Simulation summary

Formula & Space group & System & Method & Electronic density of states near the Fermi level (within about 0.2 eV) [states/eV per atom] \\
\hline
Nb$_{6}$CP$_{2}$ & #12 & (110) facet, 9.5 Å film & HSE06 hybrid DFT & 0.525 \\